Calculated properties

rev-vdW-DF2 predicts that the (111) surface of Rh in Fm-3m (8.8 Å film) has a density of states within about 0.2 eV of the Fermi level of 1.662 states/eV per atom.

PET-OMat-S (machine-learned potential) gives Zn on the Ag site (site 2 of 3) in AgCl2Na in P3m1 (1-in-9 replacement) a substitution energy of 0.18 eV.

Measurements on LaSb (Fm-3m) find a = 6.499 Å (NaCl type, single crystal, 298 K). r2SCAN gives rock-salt lanthanum antimonide a lattice constant a of 6.563 Å.

PBEsol predicts that the (100) facet of Ni3Ru in Pmmn (d_slab = 4.1 Å) has a surface energy of 2.32 J/m².

r2SCAN predicts that Ga substituting for Zn in MgZnSe2 in R3m (1 in 7) has a substitution energy of 1.51 eV.

PBEsol predicts that Co5FeMn2 in C2/m has a formation energy of 0.10 eV per atom.

Measurements on MgSiN2 (Pna21) find a band gap of 5.6 eV (X-ray emission and absorption). r2SCAN gives chalcopyrite MgSiN2 in I-42d a theoretical band gap of 4.05 eV.

PET-OMat-S (machine-learned potential) predicts that ClHf4S5Se2 in Cm (dopants close together) (remark: doubtful: it includes the strain energy of another functional's geometry) has an interaction energy of the pair (negative for attraction) of 0.129 eV.